First-principles data

With rVV10, we obtain for 1T-VS2 (space group P-3m1) (+2.4% uniaxial strain along [11-20]) a density of states within about 0.2 eV of the Fermi level of 0.521 states/eV per atom, a mean Fermi velocity of 2.767 10⁵ m/s, a spin polarisation near the Fermi level of 6.04 %, a largest spin moment on one atom of 0.697 μB, an energy relative to the unstrained cell of 3.584 meV/atom and a uniaxial stress, positive in tension of 2.749 GPa. With ωB97X, we obtain for Mg2ZnS3 (space group Cc, No. 9) (keeping the Mg2ZnSe3 lattice) a computed band gap of 7.86 eV.